First-principles data

formula  space group  functional  remark  E_f [eV/atom]
Ni₃FeS₄  I4̄2m  MACE-MPA-0 (machine-learned potential)  -  -0.34
Ti2Rh2Co2ZnAl  P-4m2  SevenNet-0 (machine-learned potential)  -  -0.71
La8As2Te4SeS  C2/m  optB88-vdW  doubtful: it includes the strain energy of another functional's geometry  -1.80
SnBiTe₃  P2₁/m  rev-vdW-DF2  -  -0.18